Nb2GaC MAX phase (P63/mmc), Ge substituting for C, 1 in 8 by r2SCAN-L (remark: doubtful: it includes the strain energy of another functional's geometry) => substitution energy 4.1 eV
NbMoS3Se (Cm), P on the Se site (next to 3 Mo), substitution level 1/6 by rVV10 => substitution energy 1.1 eV
Bi5SbTe9 (P3m1), Sn substituting for Bi (site 4 of 5), 1 in 15 by HSE06+D3(BJ) (remark: doubtful: it includes the strain energy of another functional's geometry) => substitution energy 0.3 eV
MgNiP (P6_3/mmc), As on the P site, substitution level 1/8 by HSE06 hybrid DFT (remark: doubtful: it includes the strain energy of another functional's geometry) => substitution energy 0.5 eV
SnS2 (I41/amd), Re substituting for Sn, 1 in 8 by r2SCAN+D3(BJ) => substitution energy 0.7 eV
K2CaCdSb2 (P-4m2), In on the Cd site, substitution level 1/4 by DFT (PBEsol) => substitution energy 0.5 eV
ZrCo2Zn (Fm-3m), Al substituting for Co, 1 in 16 by DFT (PBEsol) => substitution energy 0.7 eV
Pt2CuAl2 (P4/mbm), Ir on the Pt site, substitution level 1/12 by r2SCAN meta-GGA => substitution energy 0.3 eV
Hf2PSe2 (R-3m), Nb substituting for Hf, 1 in 14 by r2SCAN+D3(BJ) => substitution energy 1.3 eV
ferroelectric LN (R3c), S on the O site, substitution level 1/24 by r2SCAN+D3(BJ) (remark: doubtful: the cell isn't fully relaxed) => substitution energy 4.2 eV
BaPdN (P4_2/mmc), O on the N site, substitution level 1/8 by HSE06 hybrid DFT (remark: doubtful: it includes the strain energy of another functional's geometry) => substitution energy -3.2 eV
vanadium sesquisulfide (V2S3) (P-1), Cl on the S site (site 2 of 3), substitution level 1/18 by DFT (PBEsol) => substitution energy 0.0 eV
rock-salt TiC (Fm-3m), S substituting for C, 1 in 27 by r2SCAN meta-GGA => substitution energy -0.4 eV
In4Ga4As3Sb5 (Pmm2), S substituting for Sb (site 2 of 5), 1 in 10 by r2SCAN meta-GGA (remark: doubtful) => substitution energy -0.2 eV
niobium oxydibromide (NbOBr2), Sb on the Nb site in a sheet, substitution level 1/8 by HSE06 hybrid DFT => substitution energy 4.5 eV
K2MgCl2I2 (I4/mmm), S substituting for Cl, 1 in 10 by SevenNet-l3i5 (machine-learned potential) => substitution energy 1.9 eV
CdZn2S3 (Imm2), Ga on the Cd site, substitution level 1/5 by HSE06 hybrid DFT => substitution energy 1.6 eV
Ti4CuGaN2 (P-6m2), Mn on the Cu site, substitution level 1/4 by HSE06 hybrid DFT => substitution energy -0.1 eV
wurtzite magnesium selenide (P6_3mc), Te on the Se site, substitution level 1/18 by r2SCAN meta-GGA => substitution energy 1.0 eV
Ti2In5 (P4/mbm), Ag on the In site (site 1 of 2), substitution level 1/20 by DFT (PBEsol) => substitution energy 0.5 eV
Zn2SeTe (Pmm2), Cl on the Se site (site 2 of 2), substitution level 1/6 by DFT-LDA (remark: doubtful: it includes the strain energy of another functional's geometry) => substitution energy 1.0 eV
lithium indium double tungstate (LiInW2O8) (C2/c), Na on the Li site, substitution level 1/4 by r2SCAN+D3(BJ)-ATM+SOC (remark: doubtful: it includes the strain energy of another functional's geometry) => substitution energy 0.4 eV
La2Y2Zr3O12 (R-3), Sc on the La site, substitution level 1/4 by DFT (PBEsol) => substitution energy 0.4 eV
MnFe2Al (I4/mmm), Ga on the Al site, substitution level 1/8 by optPBE-vdW (remark: doubtful: it includes the strain energy of another functional's geometry) => substitution energy 0.6 eV
delta3-molybdenum mononitride, Ag on the Mo site (site 1 of 2), substitution level 1/16 by DFT-LDA (remark: doubtful: it includes the strain energy of another functional's geometry) => substitution energy 4.6 eV
GeBi4Te7 (P-3m1), Ru on the Ge site, substitution level 1/4 by r2SCAN+rVV10 => substitution energy 0.8 eV
A15 V3Pd (Pm-3n), Ir substituting for V, 1 in 24 by DFT (PBEsol) => substitution energy -0.8 eV
sudovikovite (platinum(IV) selenide), Al on the Pt site, substitution level 1/9 by rev-vdW-DF2 => substitution energy -1.1 eV
ZrTi5C6 (P-3m1), N on the C site (site 1 of 3), substitution level 1/24 by DFT-LDA (remark: doubtful: it includes the strain energy of another functional's geometry) => substitution energy -3.1 eV
W2As3 (C2/m), Ir on the W site (8-fold site), substitution level 1/12 by r2SCAN+SOC (remark: doubtful: it includes the strain energy of another functional's geometry) => substitution energy 0.1 eV
Al2Ge2O7 (P21/m), Si substituting for Ge (site 1 of 2), 1 in 8 by MACE-MPA-0 (machine-learned potential) => substitution energy -3.1 eV
Heusler Co2MnGa, Mo on the Co site, substitution level 1/16 by r2SCAN+rVV10 (remark: doubtful) => substitution energy 1.3 eV